formula & space group & case & functional & remark & result \\
\hline
MgZn$_{2}$Se$_{3}$ & Cc, no. 9 & - & a photodiode's simulation (drift-diffusion, with HSE06's gap and AMSET on r²SCAN's bands) & for evenly absorbed light, since the calculation absorbs none & photodiode f$_{3dB}$ 12.99 GHz; photocurrent density at saturation 3234.5 A/cm² \\
As2S2O9 & P21/c & - & a photodiode's simulation (drift-diffusion, with HSE06's gap and AMSET on r²SCAN's bands) & for evenly absorbed light, since the calculation absorbs none & photodiode f$_{3dB}$ 0.11 GHz; photocurrent density at saturation 23.6 A/cm² \\
CsHg2Br4 & P1 & - & a photodiode's simulation (drift-diffusion, with HSE06's gap and AMSET on r²SCAN's bands) & - & photodiode f$_{3dB}$ 0.38 GHz; bandwidth-efficiency product 0.38 GHz; photocurrent density at saturation 57.0 A/cm²; photodiode quantum efficiency (QE) at 355 nm 100 % \\
CsBi$_{5}$S$_{8}$ & C2/m, no. 12 & wavelength: 450, thickness: 1500, diameter: 30, bias: 3, gap: HSE06, bands: hse06 & a photodiode's simulation (drift-diffusion, with HSE06's gap and carriers and r²SCAN+rVV10's spectrum) & - & photodiode f$_{3dB}$ 2.42 GHz; photodiode quantum efficiency (QE) at 450 nm 100 %; bandwidth-efficiency product 2.42 GHz; photocurrent density at saturation 567.1 A/cm² \\
monoclinic dysprosia & C2/m, no. 12 & - & a photodiode's simulation (drift-diffusion, with HSE06's gap and AMSET on r²SCAN's bands) & - & photodiode f$_{3dB}$ 1.08 GHz; bandwidth-efficiency product 0.36 GHz; photocurrent density at saturation 919.1 A/cm²; photodiode quantum efficiency (QE) at 213 nm 33 % \\
AgCuHgSiS$_{4}$ & I$\bar{4}$, no. 82 & wavelength: 850, thickness: 800, diameter: 10, bias: 2.8, gap: HSE06, bands: hse06, shift: -0.42 & a photodiode's simulation (drift-diffusion from r²SCAN and HSE06, with an input set by hand) & with an input set by hand & photodiode f$_{3dB}$ 12.32 GHz; photodiode quantum efficiency (QE) at 850 nm 95 %; bandwidth-efficiency product 11.73 GHz; photocurrent density at saturation 3936.7 A/cm² \\
MgZnS2 & Pna21 & wavelength: 355, thickness: 2000, diameter: 80, bias: 5, gap: HSE06, bands: semilocal & a photodiode's simulation (drift-diffusion, with HSE06's gap and AMSET on r²SCAN's bands) & for evenly absorbed light, since the calculation absorbs none & photodiode f$_{3dB}$ 1.12 GHz; photocurrent density at saturation 183.1 A/cm² \\
wurtzite-derived Zn$_{3}$MoN$_{4}$ & - & - & a photodiode's simulation (drift-diffusion, with HSE06's gap and AMSET on r²SCAN's bands) & for evenly absorbed light, since the calculation absorbs none & photodiode f$_{3dB}$ 1.60 GHz; photocurrent density at saturation 401.1 A/cm² \\
BaGe$_{2}$P$_{2}$ & P4$_{2}$mc, no. 105 & - & a photodiode's simulation (drift-diffusion, with HSE06's gap and carriers and r²SCAN+rVV10's spectrum) & - & photodiode f$_{3dB}$ 25.10 GHz; bandwidth-efficiency product 0.00 GHz; photocurrent density at saturation 13553.1 A/cm² \\
Sn4SiS6 & Cc & - & a photodiode's simulation (drift-diffusion, with HSE06's gap and AMSET on r²SCAN's bands) & - & photodiode f$_{3dB}$ 7.14 GHz; bandwidth-efficiency product 7.14 GHz; photocurrent density at saturation 1502.8 A/cm² \\
BaYAgSe$_{3}$ & Cmcm, no. 63 & - & a photodiode's simulation (drift-diffusion, with HSE06's gap and carriers and r²SCAN+rVV10's spectrum) & for evenly absorbed light, since the calculation absorbs none & photodiode f$_{3dB}$ 2.16 GHz; photocurrent density at saturation 684.4 A/cm² \\
AgAlS$_{2}$ (silver aluminium sulfide) & P3m1, no. 156 & - & a photodiode's simulation (drift-diffusion, with HSE06's gap and AMSET on r²SCAN's bands) & - & photodiode f$_{3dB}$ 2.96 GHz; bandwidth-efficiency product 2.96 GHz; photocurrent density at saturation 351.4 A/cm²; photodiode quantum efficiency (QE) at 193 nm 100 % \\
La2GaN3 & C2/c & - & a photodiode's simulation (drift-diffusion, with HSE06's gap and carriers and r²SCAN's spectrum) & for evenly absorbed light, since the calculation absorbs none & photodiode f$_{3dB}$ 12.49 GHz; photocurrent density at saturation 19682.0 A/cm² \\
Ag$_{2}$InGaO$_{4}$ & R$\bar{3}$m, no. 166 & wavelength: 355, thickness: 2000, diameter: 80, bias: 5, gap: HSE06, bands: semilocal & a photodiode's simulation (drift-diffusion, with HSE06's gap and AMSET on r²SCAN's bands) & - & photodiode f$_{3dB}$ 2.85 GHz; photodiode quantum efficiency (QE) at 355 nm 73 %; bandwidth-efficiency product 2.09 GHz; photocurrent density at saturation 428.2 A/cm² \\
Cs$_{2}$SbBr$_{5}$ & I4mm, no. 107 & wavelength: 200, thickness: 2000, diameter: 80, bias: 5, gap: HSE06, bands: semilocal & a photodiode's simulation (drift-diffusion, with HSE06's gap and AMSET on r²SCAN's bands) & - & photodiode f$_{3dB}$ 0.26 GHz; photodiode quantum efficiency (QE) at 200 nm 100 %; bandwidth-efficiency product 0.26 GHz; photocurrent density at saturation 12.7 A/cm² \\
BaGa$_{2}$Se$_{4}$ & Cccm, no. 66 & - & a photodiode's simulation (drift-diffusion, with HSE06's gap and AMSET on r²SCAN's bands) & - & photodiode f$_{3dB}$ 6.34 GHz; bandwidth-efficiency product 6.34 GHz; photocurrent density at saturation 470.1 A/cm²; photodiode quantum efficiency (QE) at 213 nm 100 % \\